Calculated properties

With r2SCAN+rVV10, we obtain for the band of the bend of CH bonded to two C and Ru (the 6th highest in wavenumber of 8 such; one mode per cell) at the reacting site after the step Ru(chd)(CO)3 → Ru(chd)(CO)2* + CO (chd = 1,3-cyclohexadiene) on α-cristobalite SiO2(101) with 4.9 single silanols per nm² (1.6 nm² cell) (remark: not checked against measurements; the product may have lower forms) an infrared intensity (per cell, field normal to the surface) of 5.1 km/mol.